Computed values

1. amorphous oxide with a metal composition of In:Ga:Zn = 2:1:1, In atom (bonded to 5 O; to 6 O without the defect; 3.98 Å from the defect) at an O vacancy holding two H (charge 0; as two H on metals; the missing O was bonded to 3 In and 1 Zn; nearest metals In at 2.0 Å, In at 2.2 Å, In at 2.3 Å, Zn at 3.1 Å and Ga at 3.6 Å): HSE06 on r2SCAN geometries (remark: such values missed their lab check, which had only other elements; a learned potential made the glass) ¹¹⁵In nuclear quadrupole coupling constant (C_Q) 437 MHz
2. 4H polytype of SiC (P6₃mc) with antimony substituted for 6.25% of its carbon atoms (3.0×10²¹ dopants per cm³), periodic neutral impurity centers of 3m symmetry, hexagonal site with a first shell of 4 Si, pristine r2SCAN lattice vectors, non-SOC calculation: LAK on r2SCAN geometries (remark: not checked against measurements; another form is close in energy, and other methods may prefer it; the valence band edge is ill-defined) theoretical mean energy of the lowest minority-spin impurity band in the gap (above the valence band edge) 0.31 eV, theoretical bottom of the lowest minority-spin impurity band in the gap (above the valence band edge) -0.15 eV, theoretical top of the lowest minority-spin impurity band in the gap (above the valence band edge) 1.45 eV, occupancy of the lowest minority-spin impurity band in the band gap 100 %, share on Sb of the lowest minority-spin impurity band in the gap 37 %, weight of the lowest minority-spin in-gap impurity band on the atoms neighboring Sb 17 %